DFT results

formula & space group & functional & result \\
\hline
CaPd$_{5}$ & P6/mmm & DFT-r2SCAN & London magnetic penetration depth of the defect-free crystal (r2SCAN plus any SOC correction) 47 nm; ξ$_{0}$ (clean limit, r2SCAN + any SOC correction) 1228 nm; λ⟨ω²⟩ 73.6 meV²; logarithmic average phonon frequency ω$_{log}$ in r2SCAN, including any spin-orbit correction 10.3 meV \\
NdNiSi2 & Cmcm & DFT-r2SCAN & London magnetic penetration depth of the defect-free crystal (r2SCAN plus any SOC correction) 50 nm; ξ$_{0}$ (clean limit, r2SCAN + any SOC correction) 1867 nm; λ$_{ep}$⟨(ħω)²⟩ in r²SCAN, including any correction for spin–orbit coupling 272 meV²; Allen–Dynes logarithmic average frequency 21.5 meV \\
Ti$_{2}$Pd$_{3}$ & Cmcm & DFT-r2SCAN & London magnetic penetration depth of the defect-free crystal (r2SCAN plus any SOC correction) 77 nm; ξ$_{0}$ (clean limit, r2SCAN + any SOC correction) 1250 nm; λ$_{ep}$⟨(ħω)²⟩ in r²SCAN, including any correction for spin–orbit coupling 107 meV²; logarithmic average phonon frequency ω$_{log}$ in r2SCAN, including any spin-orbit correction 11.7 meV \\
Sc$_{3}$AsS$_{2}$ & Immm & DFT-r2SCAN & London magnetic penetration depth of the defect-free crystal (r2SCAN plus any SOC correction) 44 nm; ξ$_{0}$ (clean limit, r2SCAN + any SOC correction) 1039 nm; λ$_{ep}$⟨(ħω)²⟩ in r²SCAN, including any correction for spin–orbit coupling 242 meV²; logarithmic average phonon frequency ω$_{log}$ in r2SCAN, including any spin-orbit correction 21.4 meV \\
Mg$_{5}$In$_{2}$ & Ibam & DFT-r2SCAN & London magnetic penetration depth of the defect-free crystal (r2SCAN plus any SOC correction) 44 nm; ξ$_{0}$ (clean limit, r2SCAN + any SOC correction) 6072 nm; λ$_{ep}$⟨(ħω)²⟩ in r²SCAN, including any correction for spin–orbit coupling 112 meV²; logarithmic average phonon frequency ω$_{log}$ in r2SCAN, including any spin-orbit correction 12.3 meV \\
MgPdIn$_{4}$ & I4/mcm & DFT-r2SCAN & London magnetic penetration depth of the defect-free crystal (r2SCAN plus any SOC correction) 45 nm; ξ$_{clean}$ 863 nm; λ$_{ep}$⟨(ħω)²⟩ in r²SCAN, including any correction for spin–orbit coupling 74 meV²; logarithmic average phonon frequency ω$_{log}$ in r2SCAN, including any spin-orbit correction 9.1 meV \\
Sc5Se6 & C2/m & DFT-r2SCAN & London magnetic penetration depth of the defect-free crystal (r2SCAN plus any SOC correction) 59 nm; ξ$_{0}$ (clean limit, r2SCAN + any SOC correction) 2075 nm; λ$_{ep}$⟨(ħω)²⟩ in r²SCAN, including any correction for spin–orbit coupling 168 meV²; Allen–Dynes logarithmic average frequency 18.8 meV \\
PdAl2 & Fm-3m & DFT-r2SCAN & London magnetic penetration depth of the defect-free crystal (r2SCAN plus any SOC correction) 27 nm; ξ$_{0}$ (clean limit, r2SCAN + any SOC correction) 2787 nm; λ$_{ep}$⟨(ħω)²⟩ in r²SCAN, including any correction for spin–orbit coupling 239 meV²; logarithmic average phonon frequency ω$_{log}$ in r2SCAN, including any spin-orbit correction 17.8 meV; thermodynamic critical magnetic field at 0 K 3 mT \\